{"compound": "surface reaction N2O_ads → N2_ads + O_ads on Ir(111) with 7.8 × 10¹⁴ cm⁻² of preadsorbed Cl", "system": "slab cell with a surface area of 1.03 nm²", "method": "harmonic transition-state theory on optB88-vdW//rev-vdW-DF2", "remark": "the same calculation in rev-vdW-DF2 missed its lab check on clean surfaces' barriers; the layer rearranges into a higher form than its reference, and a lower one may exist; the search may have missed a lower arrangement of the layer", "log₁₀ of the forward rate constant kf (s⁻¹) at 200 °C": 6.6, "log₁₀ of the forward rate constant kf (s⁻¹) at 300 °C": 7.2, "log₁₀ of the forward rate constant kf (s⁻¹) at 400 °C": 7.7, "log10 of the reverse rate constant in s⁻¹ at 300 °C, per site at unit coverages": -3.5, "log10 γ (reaction probability per gas-phase collision with the surface, no blocking by the layer, 300 °C)": -5.2}